Simulation summary

According to PET-OMat-S (machine-learned potential), SnCd4Se5 in R-3m has an E_form of -0.5 eV per atom. At the mBEEF level, Sn2CoAu4S7 in C2 (remark: not the ground state; doubtful: it includes the strain energy of another functional's geometry) shows an E_form of -0.3 eV per atom. According to r2SCAN, YCO in C2/m has an electron band mass of 0.80 m₀. At the LDA level, zirconium triselenide in Cmcm (pressurized to 1 GPa) shows a density of electronic states g(E) within roughly 0.2 eV on either side of the Fermi level of 0.269 states/eV per atom. At the optPBE-vdW level, PbSnLa4Ge4 in P4/m shows an E_form of -0.8 eV per atom. According to PBEsol, lanthanum vanadite in C2/m (remark: doubtful: it relaxed to a cell whose proportions differ from the given one's by over 8%) has an E_form of -3.0 eV per atom. At the r2SCAN0 level, CS2 in P42/mnm shows a calculated band-gap energy of 5.0 eV. At the PBEsol level, InZrN2 in P4/mmm shows a V/N of 12 Å³/atom. According to PET-OMat-S (machine-learned potential), Ga2Co2Y in I4/mmm has a V/N of 16 Å³/atom. At the vdW-DF3-opt2 level, scandium(III) selenide in Pnma shows an E_form of -1.7 eV per atom. At the LDA level, Bi2SnCd in Fm-3m shows a V/N of 27 Å³/atom. At the r2SCAN level, NiCrHf2 in P4/mmm shows a V/N of 16 Å³/atom.